- W3Sn (Pm-3n): MACE-MPA-0 (machine-learned potential) polycrystalline longitudinal sound velocity 5.328 km s⁻¹, shear sound speed (polycrystalline) 2.519 km s⁻¹, ΘD (elastic) 330.8 K
- MnPtGe (P63/mmc): r²SCAN polycrystalline longitudinal sound velocity 3.865 km s⁻¹, shear sound speed (polycrystalline) 1.692 km s⁻¹, ΘD (elastic) 227.8 K
- ScPtCuAl (F-43m): PET-OMat-S (machine-learned potential) polycrystalline longitudinal sound velocity 4.330 km s⁻¹, shear sound speed (polycrystalline) 1.667 km s⁻¹, ΘD (elastic) 225.0 K
- V6NiP (P3): PBEsol polycrystalline longitudinal sound velocity 7.330 km s⁻¹, shear sound speed (polycrystalline) 3.989 km s⁻¹, ΘD (elastic) 576.8 K
- Fe3Au8 (C2/m): PBEsol polycrystalline longitudinal sound velocity 3.614 km s⁻¹, shear sound speed (polycrystalline) 1.454 km s⁻¹, ΘD (elastic) 195.7 K
- L12 PtCo3: EAM (force field) polycrystalline longitudinal sound velocity 4.523 km s⁻¹, shear sound speed (polycrystalline) 2.049 km s⁻¹, ΘD (elastic) 301.6 K
- Ta2NbW5 (Amm2): PBEsol polycrystalline longitudinal sound velocity 4.975 km s⁻¹, shear sound speed (polycrystalline) 2.589 km s⁻¹, ΘD (elastic) 340.4 K
- Ir7In (Fm-3m): PBEsol polycrystalline longitudinal sound velocity 5.265 km s⁻¹, shear sound speed (polycrystalline) 2.937 km s⁻¹, ΘD (elastic) 398.3 K
- LiNbIrTl (F-43m): PET-OMAD-S (machine-learned potential) polycrystalline longitudinal sound velocity 4.106 km s⁻¹, shear sound speed (polycrystalline) 1.863 km s⁻¹, ΘD (elastic) 248.1 K
- Co5Si6 (Immm): r²SCAN polycrystalline longitudinal sound velocity 7.268 km s⁻¹, shear sound speed (polycrystalline) 3.705 km s⁻¹, ΘD (elastic) 556.3 K
- V5CrFe4 (P4/mmm): r²SCAN (remark: doubtful) polycrystalline longitudinal sound velocity 5.919 km s⁻¹, shear sound speed (polycrystalline) 3.762 km s⁻¹, ΘD (elastic) 526.5 K
- SrB6 (Pm-3m), same cell size and shape as CaB6: PBEsol polycrystalline longitudinal sound velocity 9.592 km s⁻¹, shear sound speed (polycrystalline) 5.757 km s⁻¹, ΘD (elastic) 878.4 K [measured: unstrained SrB6 (Pm-3m): Debye temperature = 889 K]
- HfPd4Zn (F-43m): PET-OMat-S (machine-learned potential) polycrystalline longitudinal sound velocity 4.467 km s⁻¹, shear sound speed (polycrystalline) 2.214 km s⁻¹, ΘD (elastic) 289.5 K
- YCr4Cu3O12 (Im-3): SevenNet-l3i5 (machine-learned potential) polycrystalline longitudinal sound velocity 7.283 km s⁻¹, shear sound speed (polycrystalline) 3.690 km s⁻¹, ΘD (elastic) 569.3 K
- Hf4Se (Pm-3m): MACE-MPA-0 (machine-learned potential) polycrystalline longitudinal sound velocity 3.964 km s⁻¹, shear sound speed (polycrystalline) 1.897 km s⁻¹, ΘD (elastic) 221.9 K
- FeSnAl (I4mm): r²SCAN polycrystalline longitudinal sound velocity 5.340 km s⁻¹, shear sound speed (polycrystalline) 2.902 km s⁻¹, ΘD (elastic) 387.1 K
- MoCo7 (P-6m2): r²SCAN (remark: doubtful) polycrystalline longitudinal sound velocity 5.798 km s⁻¹, shear sound speed (polycrystalline) 2.978 km s⁻¹, ΘD (elastic) 444.8 K
- HfMnRhGe (F-43m): LDA polycrystalline longitudinal sound velocity 5.299 km s⁻¹, shear sound speed (polycrystalline) 2.695 km s⁻¹, ΘD (elastic) 374.3 K
- MnGa2PO8 (Cmmm): PBEsol polycrystalline longitudinal sound velocity 8.263 km s⁻¹, shear sound speed (polycrystalline) 4.659 km s⁻¹, ΘD (elastic) 738.3 K
- LaCoO3 (Imma): PBEsol polycrystalline longitudinal sound velocity 5.652 km s⁻¹, shear sound speed (polycrystalline) 2.873 km s⁻¹, ΘD (elastic) 433.6 K [measured: LaCoO3 (R-3c): Debye temperature = 480 K]
- Hf3Sn (Pm-3m): MACE-MPA-0 (machine-learned potential) polycrystalline longitudinal sound velocity 3.813 km s⁻¹, shear sound speed (polycrystalline) 1.823 km s⁻¹, ΘD (elastic) 218.7 K
- ZnRh7 (Fm-3m): HSE06 polycrystalline longitudinal sound velocity 6.122 km s⁻¹, shear sound speed (polycrystalline) 3.407 km s⁻¹, ΘD (elastic) 474.6 K
- TaPd (R-3m): r²SCAN polycrystalline longitudinal sound velocity 4.466 km s⁻¹, shear sound speed (polycrystalline) 2.100 km s⁻¹, ΘD (elastic) 277.4 K
- FrK2AgAu2P2 (C2/m): PBEsol polycrystalline longitudinal sound velocity 2.592 km s⁻¹, shear sound speed (polycrystalline) 1.395 km s⁻¹, ΘD (elastic) 154.3 K
- PaRu2In (Fm-3m): PET-MAD-S 1.6 (machine-learned potential) polycrystalline longitudinal sound velocity 4.223 km s⁻¹, shear sound speed (polycrystalline) 1.979 km s⁻¹, ΘD (elastic) 252.8 K
- Ba2UMnO6 (Fm-3m): r²SCAN (remark: doubtful: the cell is unstable against strain in DFT) polycrystalline longitudinal sound velocity 5.111 km s⁻¹, shear sound speed (polycrystalline) 2.758 km s⁻¹, ΘD (elastic) 370.8 K
- InCr4NiSe8 (F-43m): MACE-MPA-0 (machine-learned potential) polycrystalline longitudinal sound velocity 4.123 km s⁻¹, shear sound speed (polycrystalline) 2.029 km s⁻¹, ΘD (elastic) 244.8 K
- KPrS2 (R-3m): PBEsol polycrystalline longitudinal sound velocity 4.437 km s⁻¹, shear sound speed (polycrystalline) 2.573 km s⁻¹, ΘD (elastic) 284.1 K
- Sr2CoNbO6 (Fm-3m): PET-OMat-S (machine-learned potential) polycrystalline longitudinal sound velocity 6.911 km s⁻¹, shear sound speed (polycrystalline) 3.966 km s⁻¹, ΘD (elastic) 570.1 K
- Mn2SbBi (R-3m): r²SCAN polycrystalline longitudinal sound velocity 3.482 km s⁻¹, shear sound speed (polycrystalline) 1.800 km s⁻¹, ΘD (elastic) 209.4 K
- V3GaC (Pm-3m): HSE06 (remark: doubtful) polycrystalline longitudinal sound velocity 7.662 km s⁻¹, shear sound speed (polycrystalline) 4.697 km s⁻¹, ΘD (elastic) 653.4 K
- SnSTe (F-43m): HSE06 polycrystalline longitudinal sound velocity 3.475 km s⁻¹, shear sound speed (polycrystalline) 1.992 km s⁻¹, ΘD (elastic) 214.3 K